DFT results

When Se substituting for Si in Lu2Si2O7 (C2/m) (1 in 6) is calculated with r2SCAN+D3(BJ), the ΔE_sub is 8.10 eV.

We ran HSE06 on the (10-10) surface of CoNiGe (P-62m) (11.4 Å film) and found that its theoretical bandgap energy is 0.00 eV.

We ran PBEsol on an Al-on-Co substitution (site 3 of 3) in tricobalt tellurate (R3) (1 in 12) (remark: not the ground state) and found that its cell length a is 5.116 angstrom, its c is 13.80 angstrom, its avg. dopant–NN distance (6 neighbors) is 1.950 angstrom and its relative change in mean atomic volume is -0.358 %.

We ran r²SCAN on the (001) BaPdSi surface (P2_13) (6.6 Å film) and found that its N(E) within ~0.2 eV of EF is 0.512 states/eV per atom.

When a Sb-on-Se substitution in AgCuIn2Se4 (I-42m) (1 in 16) is calculated with r²SCAN, the ΔE_sub is 1.47 eV.

When a (010) film of Pt5In (about 8 Å thick ({110} on the underlying cubic axes)) is calculated with r²SCAN, the N(E) within ~0.2 eV of EF is 1.134 states/eV per atom.

We ran vdW-DF on the (11-20) AlB3P2As2 surface (P3m1) (8.4 Å film) and found that its CBM depth below vacuum is 4.46 eV.

We ran HSE03 on neutral interstitial O in SrBeAsH (P4/nmm) (32-atom cell) and found that its theoretical max. energy gap near EF is 1.542 eV and its theoretical energy of the lowest unoccupied state relative to the highest occupied state is 1.542 eV.

When a Hg-on-Zn substitution in Mg3Pt4Zn (C2/m) (1 in 4) is calculated with r²SCAN, the ΔE_sub is 1.27 eV.

We ran rMS-RPBEl on the (001) CaPtSi surface (P2_13) (12.6 Å film) (remark: doubtful: it includes the strain energy of another functional's geometry) and found that its surface formation energy is 1.26 J/m2.

We ran PBEsol on CrZn6 (I4/mmm) and found that its cell length a is 5.245 angstrom and its c is 7.425 angstrom.

We ran MACE-MPA-0 (machine-learned potential) on Hf8Ru2CoRh (I4/mmm) and found that its V/N is 18.5 Å3/atom.

We ran SevenNet-l3i5 (machine-learned potential) on a neutral Ba antisite on the In site in BaIn2S2Se2 (Cccm) (28-atom cell, from the pure elements) and found that its E_f is -1.45 eV.

When Cu substituting for Sb in rhombohedral Sb2Te3 (R-3m) (12.5% Cu) is calculated with rVV10, the theoretical max. energy gap near EF is 0.317 eV and the theoretical energy of the lowest unoccupied state relative to the highest occupied state is 0.000 eV. When undoped Sb2Te3 (rhombohedral, R-3m) is measured, the band gap is 0.3 eV.

We ran LDA+U on the neutral O vacancy (2-fold site) in Ba3MnGe2O8 (P-3m1) (28-atom cell) and found that its M_tot per cell is 10 Bohr magnetons and its highest spin moment of any atom is 4.519 Bohr magnetons.

We ran PBEsol on the (100) surface of Au7CuAl2 (I4/mmm) (6.2 Å film) (remark: doubtful) and found that its N(E) within ~0.2 eV of EF is 0.341 states/eV per atom.

We ran r²SCAN on a N-on-C substitution (next to 2 Tc and 4 U) in UTcC2 (Pnma) (6.25% N) and found that its cell length a is 5.592 angstrom, its unit-cell parameter b is 3.147 angstrom, its c is 11.01 angstrom, its avg. dopant–NN distance (6 neighbors) is 2.326 angstrom and its relative change in mean atomic volume is -0.191 %.

When Ga2In2P3As (Cmm2) is calculated with r²SCAN, the V/N is 23.5 Å3/atom.

We ran r2SCAN+D3(BJ)-ATM on Sn2OFBr (Cmme) and found that its ΔHf is -1.59 eV atom⁻¹.

When Mn3Si (Fm-3m) is calculated with WC (remark: doubtful), the magnetic moment is 0.27 μB/atom.

We ran HSE06 on YAgOSe (R-3m) and found that its ΔHf is -2.05 eV atom⁻¹.

We ran SevenNet-0 (machine-learned potential) on a Ga-on-Sn substitution in TaSn2 (I4/mcm) (1 in 16) and found that its ΔE_sub is 0.01 eV.

When Ag substituting for Pd (4-fold site) in LaPd2Al2 (P4/nmm) (1 in 16) is calculated with PET-MAD-S 1.6 (machine-learned potential), the ΔE_sub is 1.26 eV.

We ran HSE06 on Zn substituting for Fe in Rh2O3(II)-type Fe2O3 (Pbcn) (1 in 16) and found that its theoretical max. energy gap near EF is 1.163 eV, its theoretical energy of the lowest unoccupied state relative to the highest occupied state is 1.163 eV, its M_tot per cell is 74 Bohr magnetons and its highest spin moment of any atom is 4.190 Bohr magnetons. In the lab, undoped Fe2O3 (α) shows a band gap of 2.2 eV (300 K, indirect).

We ran PBEsol on the (001) YFeAl4 surface (Pmma) (6.7 Å film) and found that its workfunction is 3.75 eV.

We ran r²SCAN on the (100) Co3Pt surface (I4/mmm) (9.0 Å film) and found that its magnetic moment is 1.58 μB/atom.

We ran PBEsol on Zn3CdSe4 (Amm2) (remark: doubtful: the k-mesh, or the interpolation on it, may be too coarse) and found that its R(589 nm) is 24.33 %, its RI at 589 nm is 2.927 and its k (589 nm) is 0.224.

We ran r²SCAN on the (100) CaBe2Ge2-type ThCo2P2 surface (6.0 Å film) (remark: doubtful: it includes the strain energy of another functional's geometry) and found that its surface formation energy is 1.65 J/m2.

We ran SevenNet-l3i5 (machine-learned potential) on YTi2Ir2 (I4/mmm) (remark: doubtful: it relaxed to a cell whose proportions differ from the given one's by over 8%) and found that its ΔHf is -0.77 eV atom⁻¹.

When a neutral H interstitial in TaMoRh3Co3 (P-6m2) (24-atom cell) is calculated with PBEsol, the maximum host-atom displacement is 0.054 angstrom.

We ran PBEsol on the (10-10) RhCo surface (P-3m1) (6.8 Å film) and found that its N(E) within ~0.2 eV of EF is 1.500 states/eV per atom, its near-EF spin polarization is -26.96 % and its highest spin moment of any atom is 1.860 Bohr magnetons.

We ran r²SCAN on the (010) Y6RuRh5 surface (Cmmm) (7.2 Å film) and found that its N(E) within ~0.2 eV of EF is 0.629 states/eV per atom.